DD-r2SCAN run on monoclinic O2Zr, iron dopant on a zirconium site (Fe_Zr), total magnetic moment 4 μB for q = 0 and 5 μB for q = -1 (remark: the spin is unsure; the host also self-traps holes; such values missed their lab check) finished: vertical emission energy if radiative (hole capture at charge -1) = 0.12 eV, vertical photoionization energy (hole release from charge 0) = 2.18 eV
r²SCAN run on GaInO4Zn in P2/m, no. 10, silicon dopant on a gallium site paired with fluorine at an interstitial site (Si_Ga–F_i), cation-ordered cell, M = 1 μB at charge +1, M = 0 μB at charge 0, metastable structure in charge state 0 (remark: the same atoms are lower as another defect; one charge would lose its carrier to a band; such energies were too low in their lab check) finished: vertical emission energy if radiative (electron capture at charge +1) = 0.51 eV, vertical photoionization energy (hole release from charge +1) = 1.28 eV
r²SCAN run on 4H-CSi in P6_3mc, no. 186, nitrogen dopant on a carbon site paired with a vacant silicon site (N_C–Va_Si), hexagonal C site plus cubic (k) Si site, M(q = 0) = 1 μ_B, M(q = -1) = 2 μ_B (remark: may be a broken-symmetry spin state; such energies were too low in their lab check) finished: vertical emission energy if radiative (electron capture at charge 0) = 1.33 eV, vertical photoionization energy (electron release from charge -1) = 1.82 eV, vertical emission energy if radiative (hole capture at charge -1) = 0.79 eV, vertical photoionization energy (hole release from charge 0) = 1.28 eV
r²SCAN run on MgO, vanadium dopant on a magnesium site, total magnetic moment 1 μB for q = +2 and 2 μB for q = +1 (remark: such energies were too low in their lab check) finished: vertical emission energy if radiative (electron capture at charge +2) = 3.15 eV, vertical photoionization energy (electron release from charge +1) = 5.46 eV, vertical emission energy if radiative (hole capture at charge +1) = 0.23 eV, vertical photoionization energy (hole release from charge +2) = 2.54 eV
r²SCAN run on cubic AsB, manganese dopant on a boron site (Mn_B), total magnetic moment 4 μB for q = 0 and 5 μB for q = -1 (remark: such energies were too low in their lab check) finished: vertical emission energy if radiative (electron capture at charge 0) = 0.82 eV, vertical photoionization energy (electron release from charge -1) = 0.97 eV, vertical emission energy if radiative (hole capture at charge -1) = 0.41 eV, vertical photoionization energy (hole release from charge 0) = 0.55 eV
HSE06 run on bixbyite In2O3, gold dopant on an indium site (Au_In), indium site having 6 oxygen neighbours, mean distance 2.18 Å, excess of spin-up over spin-down worth 1 μB at charge +1 and 0 μB at charge 0, charge 0 relaxed to a metastable form (remark: one charge is never the lowest (negative U); the host also self-traps holes; such energies were too low in their lab check) finished: vertical emission energy if radiative (hole capture at charge 0) = 0.52 eV
HISS run on 2H-S2W in P6_3/mmc, no. 194, nitrogen dopant on a sulfur site (N_S), total magnetic moment 1 μB for q = 0 and 0 μB for q = -1 (remark: such values missed their lab check) finished: vertical emission energy if radiative (electron capture at charge 0) = 1.45 eV, vertical photoionization energy (electron release from charge -1) = 1.49 eV, vertical emission energy if radiative (hole capture at charge -1) = 0.15 eV, vertical photoionization energy (hole release from charge 0) = 0.20 eV
HISS run on monoclinic HfO2, carbon dopant on an oxygen site paired with a vacant oxygen site (C_O–Va_O), 4-fold Hf-coordinated O site (mean distance 2.20 Å) and 3-fold Hf-coordinated O site (mean distance 2.08 Å), total magnetic moment 0 μB for q = +2 and 1 μB for q = +1, metastable configuration for q = +2 (remark: one charge is never the lowest (negative U); a lower electronic state was found; such values missed their lab check) finished: vertical emission energy if radiative (electron capture at charge +2) = 0.72 eV, vertical photoionization energy (electron release from charge +1) = 5.84 eV
HSE06 run on rutile GeO2 in P42/mnm, Tc on Ge's site, net spin 1 μB at charge +2 and 2 μB at charge +1 (remark: such energies were too low in their lab check) finished: vertical emission energy if radiative (electron capture at charge +2) = 2.42 eV, vertical photoionization energy (hole release from charge +2) = 1.36 eV
r²SCAN run on OZn, platinum dopant on a zinc site (Pt_Zn), total magnetic moment 2 μB for q = +2 and 1 μB for q = +1 (remark: the spin is unsure; such energies were too low in their lab check) finished: vertical emission energy if radiative (electron capture at charge +2) = 0.48 eV, vertical photoionization energy (hole release from charge +2) = 0.78 eV
HSE06 run on diamond (C), substitutional lithium (Li_C), total magnetic moment 3 μB for q = 0 and 2 μB for q = -1 (remark: the spin is unsure; such energies were too low in their lab check) finished: vertical emission energy if radiative (electron capture at charge 0) = 2.75 eV, vertical photoionization energy (electron release from charge -1) = 3.12 eV, vertical emission energy if radiative (hole capture at charge -1) = 2.18 eV, vertical photoionization energy (hole release from charge 0) = 2.54 eV
DD-r2SCAN run on cubic Y2O3 in Ia-3, interstitial H, net spin 1 μB at charge 0 and 0 μB at charge -1, in a metastable form at charge 0 (remark: one charge is never the lowest (negative U); such values missed their lab check) finished: vertical emission energy if radiative (electron capture at charge 0) = 2.70 eV, vertical photoionization energy (electron release from charge -1) = 5.73 eV